With DD-RSH-CAM, we obtain for substitutional rhodium on the silicon site in alpha-Si₃N₄ (on the 6c site with 4 N neighbours at a mean 1.74 Å) a zero phonon line (hole capture at charge -2) of 4.23 eV, a relaxation energy (hole capture at charge -2) of 1.01 eV, a mean phonon energy (hole capture at charge -2) of 84 meV, a lower bound on the Huang Rhys factor (hole capture at charge -2) of 12.1, a classical barrier to nonradiative capture (hole capture at charge -2) of 2.56 eV and an emission peak if radiative (hole capture at charge -2) of 3.22 eV.
Calculations on substitutional boron on the tellurium site in 2H-MoTe₂ with HSE yield a zero phonon line (electron capture at charge 0) of 0.85 eV, a relaxation energy (electron capture at charge 0) of 0.13 eV, a mean phonon energy (electron capture at charge 0) of 44 meV, a lower bound on the Huang Rhys factor (electron capture at charge 0) of 2.9, a classical barrier to nonradiative capture (electron capture at charge 0) of 1.04 eV and an emission peak if radiative (electron capture at charge 0) of 0.73 eV.
With r2SCAN with HSE06 band edges, we obtain for W on Ga's site in wurtzite GaN (space group P63mc) (remark: an unsure finite-size correction) a zero phonon line (electron capture at charge +3) of 1.70 eV, a relaxation energy (electron capture at charge +3) of 0.50 eV, a mean phonon energy (electron capture at charge +3) of 85 meV, a lower bound on the Huang Rhys factor (electron capture at charge +3) of 5.9, a classical barrier to nonradiative capture (electron capture at charge +3) of 0.73 eV and an emission width at 300 K (electron capture at charge +3) of 0.50 eV.
Calculations on Fe on C's site in 3C-SiC (space group F-43m) with DD-RSH-CAM (remark: this method missed its lab check on levels) yield a zero phonon line (electron capture at charge +3) of 1.39 eV, a relaxation energy (electron capture at charge +3) of 0.26 eV, a mean phonon energy (electron capture at charge +3) of 87 meV, a classical barrier to nonradiative capture (electron capture at charge +3) of 1.25 eV, an emission peak if radiative (electron capture at charge +3) of 1.14 eV and an emission width at 300 K (electron capture at charge +3) of 0.37 eV.
Calculations on substitutional hydrogen on the nitrogen site in ScAl₇N₈ (space group Cm) (an ordered alloy, on the 4b site with 3 Al + 1 Sc neighbours at a mean 1.91 Å) with HSE (remark: a charge may not be stable) yield a zero phonon line (hole capture at charge +1) of 2.90 eV, a relaxation energy (hole capture at charge +1) of 1.22 eV, a mean phonon energy (hole capture at charge +1) of 73 meV, a lower bound on the Huang Rhys factor (hole capture at charge +1) of 16.7, a classical barrier to nonradiative capture (hole capture at charge +1) of 0.58 eV and an emission peak if radiative (hole capture at charge +1) of 1.68 eV.
Calculations on tungsten in an interstitial position in α-Al₂O₃ (space group R-3c) with DD-RSH-CAM (remark: a lower state may be missing; the guest may have taken a host atom's site; this method missed its lab check on levels) yield a zero phonon line (electron capture at charge +4) of 5.82 eV, a relaxation energy (electron capture at charge +4) of 1.36 eV, a mean phonon energy (electron capture at charge +4) of 98 meV, a lower bound on the Huang Rhys factor (electron capture at charge +4) of 14.0, a classical barrier to nonradiative capture (electron capture at charge +4) of 3.64 eV and an emission peak if radiative (electron capture at charge +4) of 4.46 eV.
With r2SCAN with HSE06 band edges + a polaron self-interaction correction, we obtain for sodium in an interstitial position in ZrO₂ (space group P4₂/nmc) (remark: a lower state may be missing) a zero phonon line (hole capture at charge 0) of 5.24 eV, a relaxation energy (hole capture at charge 0) of 0.67 eV, a mean phonon energy (hole capture at charge 0) of 71 meV, a lower bound on the Huang Rhys factor (hole capture at charge 0) of 9.4, a classical barrier to nonradiative capture (hole capture at charge 0) of 7.77 eV and an emission width at 300 K (hole capture at charge 0) of 0.55 eV.
With r2SCAN with HSE06 band edges, we obtain for carbon in an interstitial position in tetragonal BaTiO₃ (space group P4mm) (remark: the perfect host is probably unstable at 0 K; a lower state may be missing) a zero phonon line (hole capture at charge 0) of 2.22 eV, a relaxation energy (hole capture at charge 0) of 0.95 eV, a mean phonon energy (hole capture at charge 0) of 77 meV, a lower bound on the Huang Rhys factor (hole capture at charge 0) of 12.4, a classical barrier to nonradiative capture (hole capture at charge 0) of 0.42 eV and an emission width at 300 K (hole capture at charge 0) of 0.67 eV.
Calculations on arsenic in an interstitial position in hexagonal BN with r2SCAN+rVV10 with HSE06 band edges (remark: a lower state may be missing) yield a zero phonon line (hole capture at charge -1) of 3.25 eV, a relaxation energy (hole capture at charge -1) of 0.69 eV, a mean phonon energy (hole capture at charge -1) of 95 meV, a lower bound on the Huang Rhys factor (hole capture at charge -1) of 7.2, a classical barrier to nonradiative capture (hole capture at charge -1) of 2.38 eV and an emission width at 300 K (hole capture at charge -1) of 0.62 eV.
Calculations on Ga on Hf's site in HfZrO4 (space group Cmmm) with r2SCAN with HSE06 band edges + a polaron self-interaction correction (remark: this method missed its lab check on levels) yield a zero phonon line (electron capture at charge 0) of 4.51 eV, a relaxation energy (electron capture at charge 0) of 1.34 eV, a mean phonon energy (electron capture at charge 0) of 50 meV, a lower bound on the Huang Rhys factor (electron capture at charge 0) of 27.0, a classical barrier to nonradiative capture (electron capture at charge 0) of 1.88 eV and an emission width at 300 K (electron capture at charge 0) of 0.70 eV.
Calculations on Mg on Hf's site in HfO2 (space group Pca21) with r2SCAN with HSE06 band edges yield a zero phonon line (electron capture at charge 0) of 4.76 eV, a relaxation energy (electron capture at charge 0) of 3.92 eV, a mean phonon energy (electron capture at charge 0) of 68 meV, a lower bound on the Huang Rhys factor (electron capture at charge 0) of 58.0 and a classical barrier to nonradiative capture (electron capture at charge 0) of 0.04 eV.
With r2SCAN with HSE06 band edges, we obtain for substitutional titanium on the niobium site in B-Nb₂O₅ (space group C2/c) (remark: this method missed its lab check on levels) a zero phonon line (electron capture at charge 0) of 3.15 eV, a relaxation energy (electron capture at charge 0) of 0.99 eV, a mean phonon energy (electron capture at charge 0) of 57 meV, a lower bound on the Huang Rhys factor (electron capture at charge 0) of 17.4, a classical barrier to nonradiative capture (electron capture at charge 0) of 1.17 eV and an emission width at 300 K (electron capture at charge 0) of 0.63 eV.